Simulation summary

| Crystal | System | Theory | Remark | Result |
|---|---|---|---|---|
| the aqueous cleavage of the Si-O bond of Si(OSi(OH)3)2(OH)-OSi(OH)3 (a cluster model of SiO2) by HF | 3 further explicit waters, etchant at 1 mol/L, associative path | LC-ωPBE-D3(BJ)/SMD//B3LYP-D4 | this method missed its lab check | Gibbs energy of the reactant complex relative to the separated reactants (25 °C) 14.3 kJ/mol; Gibbs energy of the first transition state relative to the separated reactants (Si-F forms and H transfer, 25 °C) 63.6 kJ/mol; Gibbs energy of the intermediate relative to the separated reactants (adduct, 25 °C) 55.9 kJ/mol; Gibbs energy of the product complex relative to the separated reactants (25 °C) 12.3 kJ/mol |
| Ge cluster model Ge(OH)₃-GeH₃ undergoing Ge-Ge oxidation by HO₂⁻ in water | microsolvated by 3 additional H2O, c(etchant) = 1 mol/L, oxidation in multiple steps | LC-ωPBE-D3(BJ)/SMD//B3LYP-D4 | this method missed its lab check | Gibbs energy of the reactant complex relative to the separated reactants (25 °C) 9.7 kJ/mol; Gibbs energy of the first transition state relative to the separated reactants (Ge-O forms, 25 °C) 32.1 kJ/mol; Gibbs energy of the intermediate relative to the separated reactants (adduct, 25 °C) 12.6 kJ/mol; Gibbs energy of the second transition state relative to the separated reactants (Ge-O forms, Ge-Ge breaks, O-O breaks and 2 H transfers, 25 °C) 101.8 kJ/mol; Gibbs energy of the product complex relative to the separated reactants (25 °C) -362.4 kJ/mol |
| the aqueous cleavage of the Ga-P bond of Ga(OH)2(H2O)-PH2 (a cluster model of GaP) by acid hydrolysis with H3O⁺ | 1 further explicit water, etchant at 1 mol/L, hydrolysis | LC-ωPBE-D3(BJ)/SMD//B3LYP-D4 | this method missed its lab check; includes the metal's uptake of water; the metal may hold too few waters; with so few waters the separated reactants lie too high, so the etchant seems too reactive | Gibbs energy of the reactant complex relative to the separated reactants (25 °C) -18.9 kJ/mol; Gibbs energy of the first transition state relative to the separated reactants (H transfer, 25 °C) 30.1 kJ/mol; Gibbs energy of the intermediate relative to the separated reactants (with the bond whole and no new group other than water on the metal, 25 °C) -19.2 kJ/mol; Gibbs energy of the product complex relative to the separated reactants (25 °C) -9.5 kJ/mol |
| Si-O bond breaking by H2O, with assistance from H₃PO₄, in the water-solvated Si(OSiH₃)₂Cl-OSiH₃ cluster model of SiO₂ | 3 additional explicit H₂O, etchant at 1 mol L⁻¹, associative reaction path | ωB97M-V/SMD//B3LYP-D4 | this method missed its lab check | Gibbs energy of the reactant complex relative to the separated reactants (25 °C) 35.1 kJ/mol; Gibbs energy of the first transition state relative to the separated reactants (Si-O forms, 25 °C) 52.0 kJ/mol; Gibbs energy of the second transition state relative to the separated reactants (H transfer, 25 °C) 82.6 kJ/mol; Gibbs energy of the second intermediate relative to the separated reactants (adduct, 25 °C) 62.4 kJ/mol; Gibbs energy of the third intermediate relative to the separated reactants (adduct, 25 °C) 57.7 kJ/mol; Gibbs energy of the product complex relative to the separated reactants (25 °C) 44.6 kJ/mol |
| the aqueous cleavage of the Al-O bond of Al(OH)2(H2O)-OAl(OH)2(H2O) (a cluster model of Al2O3) by H3PO4 | 3 further explicit waters, etchant at 1 mol/L, a path on which the metal first binds the new group | r²SCAN-D4/SMD//B3LYP-D4 | this method missed its lab check; includes the metal's uptake of water; the metal may hold too few waters; forms with a further bridge, which can be much lower, were left out | Gibbs energy of the reactant complex relative to the separated reactants (25 °C) -26.6 kJ/mol; Gibbs energy of the first transition state relative to the separated reactants (Al-O forms, 25 °C) -8.6 kJ/mol; Gibbs energy of the intermediate relative to the separated reactants (with the bond whole and a new group other than water on the metal, 25 °C) -69.5 kJ/mol; Gibbs energy of the second transition state relative to the separated reactants (Al-O breaks, 25 °C) -21.7 kJ/mol; Gibbs energy of the product complex relative to the separated reactants (25 °C) -51.9 kJ/mol |
| Si-O bond breaking by H2O, with assistance from H₃PO₄, in the water-solvated Si(OSiH₃)₃-OSiH₃ cluster model of SiO₂ | 1 M etchant, +3 explicit H2O, direct reaction, no adduct formed | ωB97M-V/C-PCM//B3LYP-D4 | this method missed its lab check | Gibbs energy of the reactant complex relative to the separated reactants (25 °C) 37.6 kJ/mol; Gibbs energy of the transition state relative to the separated reactants (Si-O forms, Si-O breaks and 4 H transfers, 25 °C) 106.5 kJ/mol; Gibbs energy of the product complex relative to the separated reactants (25 °C) 37.9 kJ/mol |
| aqueous cleavage of the Si-O bond of Si(CH3)3-OSi(OH)3 (a cluster model of a silylated oxide or low-k film) by HO2⁻ (keeping its O-O bond) | 3 additional explicit H₂O, etchant at 1 mol L⁻¹, associative reaction path | PBE0-D3(BJ)/SMD//B3LYP-D4 | this method missed its lab check | Gibbs energy of the reactant complex relative to the separated reactants (25 °C) -18.8 kJ/mol; Gibbs energy of the intermediate relative to the separated reactants (adduct, 25 °C) 59.9 kJ/mol; Gibbs energy of the second transition state relative to the separated reactants (Si-O breaks, 25 °C) 68.4 kJ/mol; Gibbs energy of the product complex relative to the separated reactants (25 °C) 3.0 kJ/mol |
| Ge-Si bond oxidation in an aqueous medium with H₂SO₅ as the oxidizing agent (SiGe represented by a GeH₂(SiH₃)-SiH₃ cluster) | 3 extra explicit H2O, preassociated etchant at 1 mol/L, concerted oxidation | r²SCAN-D4/SMD//B3LYP-D4 | this method missed its lab check | Gibbs energy of the reactant complex relative to the separated reactants (25 °C) 32.0 kJ/mol; Gibbs energy of the transition state relative to the separated reactants (Ge-O forms, Si-O forms, Ge-Si breaks, O-O breaks and 2 H transfers, 25 °C) 78.2 kJ/mol; Gibbs energy of the product complex relative to the separated reactants (25 °C) -401.4 kJ/mol |